{"formula": "amorphous ZrSiO₄ network", "case": "one H2 molecule", "xc": "transition-state theory on r2SCAN on r2SCAN+rVV10 geometries", "remark": "not checked against measurements; a learned potential made the glass; uncertain by an order of magnitude or more; a real film may be far more permeable", "log10 of the permeation coefficient in mol/(m·s·Pa) (low-pressure limit, 25 °C, median of 5 cells)": -33.2, "log10 of the permeation coefficient in mol/(m·s·Pa) (low-pressure limit, 200 °C, median of 5 cells)": -25.7, "log10 of the permeation coefficient in mol/(m·s·Pa) (low-pressure limit, 400 °C, median of 5 cells)": -21.9, "log10 of the permeation coefficient in mol/(m·s·Pa) (low-pressure limit, 900 °C, median of 5 cells)": -18.2}
{"formula": "amorphous HfO₂ network", "case": "one triplet O2 molecule", "xc": "transition-state theory on r2SCAN on r2SCAN+rVV10 geometries", "remark": "not checked against measurements; a learned potential made the glass; the search can miss sites where the gas takes an electron or reacts; for the intact gas, which may also react with the glass; may be too low, as a cell with no path isn't counted; uncertain by an order of magnitude or more; a real film may be far more permeable; in some cells the gas only turns or shifts at the saddle, or the gas is partly an ion, which semilocal DFT favours, or some of the gas's spin passes to the glass, or a lower path may be missing, or the top is approximate, as no saddle converged", "log10 of the permeation coefficient in mol/(m·s·Pa) (low-pressure limit, 25 °C, median of 4 cells)": -81.9, "log10 of the permeation coefficient in mol/(m·s·Pa) (low-pressure limit, 200 °C, median of 4 cells)": -57.5, "log10 of the permeation coefficient in mol/(m·s·Pa) (low-pressure limit, 400 °C, median of 4 cells)": -45.1}
{"formula": "amorphous Si4O5N2", "case": "one NH3 molecule, at one cell's bottleneck, in a ring of 8 Si, 3 N and 5 O atoms, centred 2.03 Å from the nearest atom of the undisturbed glass, closest contact H to O 1.94 Å", "xc": "transition-state theory on r2SCAN+rVV10", "remark": "not checked against measurements; a learned potential made the glass; a lower path may be missing; uncertain by an order of magnitude or more; a real film may be far more permeable", "base-10 logarithm of the gas permeability of that cell in mol/(m·s·Pa) at 200 °C in the dilute limit": -32.7, "base-10 logarithm of the gas permeability of that cell in mol/(m·s·Pa) at 400 °C in the dilute limit": -27.6, "base-10 logarithm of the gas permeability of that cell in mol/(m·s·Pa) at 900 °C in the dilute limit": -22.4}
{"formula": "organosilicate glass (SiCOH) with one methyl group to each Si (modelled as Si22C22O33H66)", "case": "one Cl2 molecule", "xc": "transition-state theory on PBE0-D3(BJ) on r2SCAN+rVV10 geometries", "remark": "not checked against measurements; the glass is a bond-switching model; for the intact gas, which may also react with the glass; uncertain by an order of magnitude or more; a real film may be far more permeable; in some cells what the saddle joins is unconfirmed, or the barrier is only a lower bound for its path, or a lower path may be missing, or one of the path's saddles is unconfirmed, so the barrier may be too low, or the top is approximate, as no saddle converged", "log10 of the permeation coefficient in mol/(m·s·Pa) (low-pressure limit, 25 °C, median of 5 cells)": -24.9, "log10 of the permeation coefficient in mol/(m·s·Pa) (low-pressure limit, 200 °C, median of 5 cells)": -21.4, "log10 of the permeation coefficient in mol/(m·s·Pa) (low-pressure limit, 400 °C, median of 5 cells)": -19.6}
{"formula": "amorphous Y₂Si₂O₇ network", "case": "one Ar atom, at one cell's bottleneck, in a ring of 2 Y, 3 Si and 5 O atoms, centred 1.6 Å from the nearest atom of the undisturbed glass, closest contact Ar to O 2.55 Å", "xc": "transition-state theory on r2SCAN+rVV10", "remark": "not checked against measurements; a learned potential made the glass; bonds of the glass change; a lower path may be missing; uncertain by an order of magnitude or more; a real film may be far more permeable", "base-10 logarithm of the gas permeability of that cell in mol/(m·s·Pa) at 25 °C in the dilute limit": -66.6, "base-10 logarithm of the gas permeability of that cell in mol/(m·s·Pa) at 200 °C in the dilute limit": -47.3, "base-10 logarithm of the gas permeability of that cell in mol/(m·s·Pa) at 400 °C in the dilute limit": -37.5, "base-10 logarithm of the gas permeability of that cell in mol/(m·s·Pa) at 900 °C in the dilute limit": -27.6}
{"formula": "bond-switch-generated a-SiO₂ of normal density", "case": "one Cl2 molecule", "xc": "transition-state theory on PBE0-D3(BJ) on r2SCAN+rVV10 geometries", "remark": "not checked against measurements; the glass is a bond-switching model; may hold only below about 10^4 Pa; uncertain by an order of magnitude or more; a real film may be far more permeable", "log10 of the permeation coefficient in mol/(m·s·Pa) (low-pressure limit, 25 °C, median of 5 cells)": -43.7}
{"formula": "amorphous TiSi2O6", "case": "one He atom", "xc": "transition-state theory on r2SCAN on r2SCAN+rVV10 geometries", "remark": "not checked against measurements; a learned potential made the glass; uncertain by an order of magnitude or more; a real film may be far more permeable", "log10 of the permeation coefficient in mol/(m·s·Pa) (low-pressure limit, 25 °C, median of 5 cells)": -18.6, "log10 of the permeation coefficient in mol/(m·s·Pa) (low-pressure limit, 200 °C, median of 5 cells)": -16.5, "log10 of the permeation coefficient in mol/(m·s·Pa) (low-pressure limit, 400 °C, median of 5 cells)": -15.5, "log10 of the permeation coefficient in mol/(m·s·Pa) (low-pressure limit, 900 °C, median of 5 cells)": -14.4}
{"formula": "amorphous GeSe₂ network", "case": "one NH3 molecule, closest guest–host pair H···Se at 2.40 Å, in one cell's bottleneck centred 2 Å from the nearest atom of the glass without the guest", "xc": "transition-state theory on r2SCAN+rVV10", "remark": "not checked against measurements; a learned potential made the glass; a lower path may be missing; the top is approximate, as no saddle converged; uncertain by an order of magnitude or more; a real film may be far more permeable", "base-10 logarithm of the gas permeability of that cell in mol/(m·s·Pa) at 200 °C in the dilute limit": -19.5, "base-10 logarithm of the gas permeability of that cell in mol/(m·s·Pa) at 400 °C in the dilute limit": -18.3}
{"formula": "amorphous GeO2", "case": "one He atom, at one cell's bottleneck, in a ring of 7 Ge and 7 O atoms, centred 1.95 Å from the nearest atom of the undisturbed glass, closest contact He to O 2.32 Å", "xc": "transition-state theory on r2SCAN+rVV10", "remark": "not checked against measurements; a learned potential made the glass; uncertain by an order of magnitude or more; a real film may be far more permeable", "base-10 logarithm of the gas permeability of that cell in mol/(m·s·Pa) at 25 °C in the dilute limit": -20.8, "base-10 logarithm of the gas permeability of that cell in mol/(m·s·Pa) at 200 °C in the dilute limit": -18.0, "base-10 logarithm of the gas permeability of that cell in mol/(m·s·Pa) at 400 °C in the dilute limit": -16.6}
{"formula": "silicon-rich hydrogenated amorphous silicon nitride (SiN:H) with 13% H (modelled as Si52N56H16)", "case": "one He atom, at one cell's bottleneck, in a ring of 6 Si and 4 N atoms, centred 1.85 Å from the nearest atom of the undisturbed glass, closest contact He to N 2.12 Å", "xc": "transition-state theory on r2SCAN+rVV10", "remark": "not checked against measurements; the glass is a bond-switching model; uncertain by an order of magnitude or more; a real film may be far more permeable", "base-10 logarithm of the gas permeability of that cell in mol/(m·s·Pa) at 25 °C in the dilute limit": -33.9, "base-10 logarithm of the gas permeability of that cell in mol/(m·s·Pa) at 200 °C in the dilute limit": -26.2, "base-10 logarithm of the gas permeability of that cell in mol/(m·s·Pa) at 400 °C in the dilute limit": -22.3}
{"formula": "amorphous MgSiO₃ network", "case": "one He atom", "xc": "transition-state theory on r2SCAN on r2SCAN+rVV10 geometries", "remark": "not checked against measurements; a learned potential made the glass; uncertain by an order of magnitude or more; a real film may be far more permeable", "log10 of the permeation coefficient in mol/(m·s·Pa) (low-pressure limit, 25 °C, median of 5 cells)": -31.9, "log10 of the permeation coefficient in mol/(m·s·Pa) (low-pressure limit, 200 °C, median of 5 cells)": -25.1, "log10 of the permeation coefficient in mol/(m·s·Pa) (low-pressure limit, 400 °C, median of 5 cells)": -21.6, "log10 of the permeation coefficient in mol/(m·s·Pa) (low-pressure limit, 900 °C, median of 5 cells)": -18.1}
{"formula": "amorphous Nb₂O₅ network", "case": "one N2 molecule, at one cell's bottleneck, in a ring of 6 Nb and 6 O atoms, centred 1.72 Å from the nearest atom of the undisturbed glass, closest contact N to O 2.41 Å", "xc": "transition-state theory on r2SCAN+rVV10", "remark": "not checked against measurements; a learned potential made the glass; uncertain by an order of magnitude or more; a real film may be far more permeable", "base-10 logarithm of the gas permeability of that cell in mol/(m·s·Pa) at 25 °C in the dilute limit": -46.9, "base-10 logarithm of the gas permeability of that cell in mol/(m·s·Pa) at 200 °C in the dilute limit": -35.3, "base-10 logarithm of the gas permeability of that cell in mol/(m·s·Pa) at 400 °C in the dilute limit": -29.3}
{"formula": "amorphous LaAlO₃ network", "case": "one Kr atom", "xc": "transition-state theory on PBE0-D3(BJ) on r2SCAN+rVV10 geometries", "remark": "not checked against measurements; a learned potential made the glass; uncertain by an order of magnitude or more; a real film may be far more permeable; in some cells a lower path may be missing, or what the saddle joins is unconfirmed, or the barrier is only a lower bound for its path", "log10 of the permeation coefficient in mol/(m·s·Pa) (low-pressure limit, 25 °C, median of 5 cells)": -89.3, "log10 of the permeation coefficient in mol/(m·s·Pa) (low-pressure limit, 200 °C, median of 5 cells)": -61.7, "log10 of the permeation coefficient in mol/(m·s·Pa) (low-pressure limit, 400 °C, median of 5 cells)": -47.8}
{"formula": "amorphous WO₃ network", "case": "one H2 molecule, closest guest–host pair H···O at 3.09 Å, in one cell's bottleneck centred 3.45 Å from the nearest atom of the glass without the guest", "xc": "transition-state theory on r2SCAN+rVV10", "remark": "not checked against measurements; a learned potential made the glass; its cells are open ones, with large voids; may be far too high, as there is hardly a barrier; the top is approximate, as no saddle converged; uncertain by an order of magnitude or more; a real film may be far more permeable", "base-10 logarithm of the gas permeability of that cell in mol/(m·s·Pa) at 25 °C in the dilute limit": -11.4, "base-10 logarithm of the gas permeability of that cell in mol/(m·s·Pa) at 200 °C in the dilute limit": -11.2, "base-10 logarithm of the gas permeability of that cell in mol/(m·s·Pa) at 400 °C in the dilute limit": -11.1}
{"formula": "amorphous La2Si2O7", "case": "one triplet O2 molecule", "xc": "transition-state theory on rev-vdW-DF2 on r2SCAN+rVV10 geometries", "remark": "not checked against measurements; a learned potential made the glass; the search can miss sites where the gas takes an electron or reacts; uncertain by an order of magnitude or more; a real film may be far more permeable; in some cells one of the path's saddles is unconfirmed, so the barrier may be too low, or a lower path may be missing, or the barrier is only a lower bound for its path", "log10 of the permeation coefficient in mol/(m·s·Pa) (low-pressure limit, 25 °C, median of 5 cells)": -47.2, "log10 of the permeation coefficient in mol/(m·s·Pa) (low-pressure limit, 200 °C, median of 5 cells)": -35.6, "log10 of the permeation coefficient in mol/(m·s·Pa) (low-pressure limit, 400 °C, median of 5 cells)": -29.7, "log10 of the permeation coefficient in mol/(m·s·Pa) (low-pressure limit, 900 °C, median of 5 cells)": -23.6}
{"formula": "amorphous TiO₂ network", "case": "one N2 molecule, at one cell's bottleneck, in a ring of 5 Ti and 5 O atoms, centred 1.59 Å from the nearest atom of the undisturbed glass, closest contact N to O 2.25 Å", "xc": "transition-state theory on r2SCAN+rVV10", "remark": "not checked against measurements; a learned potential made the glass; bonds of the glass change; uncertain by an order of magnitude or more; a real film may be far more permeable", "base-10 logarithm of the gas permeability of that cell in mol/(m·s·Pa) at 25 °C in the dilute limit": -70.9, "base-10 logarithm of the gas permeability of that cell in mol/(m·s·Pa) at 200 °C in the dilute limit": -50.5, "base-10 logarithm of the gas permeability of that cell in mol/(m·s·Pa) at 400 °C in the dilute limit": -40.1}
{"formula": "Si₂₈B₂₄N₅₄C₈H₁₀ model of amorphous SiBCN with 8 at.% hydrogen", "case": "one NO molecule, at one cell's bottleneck, in a ring of 5 Si, 2 B and 7 N atoms, centred 1.27 Å from the nearest atom of the undisturbed glass, closest contact N to H 2.08 Å", "xc": "transition-state theory on r2SCAN+rVV10", "remark": "not checked against measurements; the glass is a bond-switching model; the search can miss sites where the gas takes an electron or reacts; for the intact gas, which may also react with the glass; uncertain by an order of magnitude or more; a real film may be far more permeable", "base-10 logarithm of the gas permeability of that cell in mol/(m·s·Pa) at 200 °C in the dilute limit": -24.1, "base-10 logarithm of the gas permeability of that cell in mol/(m·s·Pa) at 400 °C in the dilute limit": -21.6}
{"formula": "amorphous Sc₂O₃ network", "case": "one Kr atom, at one cell's bottleneck, in a ring of 5 Sc and 5 O atoms, centred 1.99 Å from the nearest atom of the undisturbed glass, closest contact Kr to O 2.43 Å", "xc": "transition-state theory on r2SCAN+rVV10", "remark": "not checked against measurements; a learned potential made the glass; bonds of the glass change; a lower path may be missing; uncertain by an order of magnitude or more; a real film may be far more permeable", "base-10 logarithm of the gas permeability of that cell in mol/(m·s·Pa) at 25 °C in the dilute limit": -110.5, "base-10 logarithm of the gas permeability of that cell in mol/(m·s·Pa) at 200 °C in the dilute limit": -75.1, "base-10 logarithm of the gas permeability of that cell in mol/(m·s·Pa) at 400 °C in the dilute limit": -57.2}
{"formula": "amorphous SiOₓ with x = 1.5 (modelled as Si44O66)", "case": "one NH3 molecule", "xc": "transition-state theory on r2SCAN+rVV10", "remark": "not checked against measurements; the glass is a bond-switching model; for the intact gas, which may also react with the glass; uncertain by an order of magnitude or more; a real film may be far more permeable; in some cells a lower path may be missing, or the gas only turns or shifts at the saddle, or one of the path's saddles is unconfirmed, so the barrier may be too low", "log10 of the permeation coefficient in mol/(m·s·Pa) (low-pressure limit, 200 °C, median of 5 cells)": -24.3, "log10 of the permeation coefficient in mol/(m·s·Pa) (low-pressure limit, 400 °C, median of 5 cells)": -21.8, "log10 of the permeation coefficient in mol/(m·s·Pa) (low-pressure limit, 900 °C, median of 5 cells)": -18.8}
{"formula": "amorphous GeSe", "case": "one He atom", "xc": "transition-state theory on r2SCAN on r2SCAN+rVV10 geometries", "remark": "not checked against measurements; a learned potential made the glass; uncertain by an order of magnitude or more; a real film may be far more permeable", "log10 of the permeation coefficient in mol/(m·s·Pa) (low-pressure limit, 25 °C, median of 5 cells)": -25.4, "log10 of the permeation coefficient in mol/(m·s·Pa) (low-pressure limit, 200 °C, median of 5 cells)": -20.9, "log10 of the permeation coefficient in mol/(m·s·Pa) (low-pressure limit, 400 °C, median of 5 cells)": -18.7}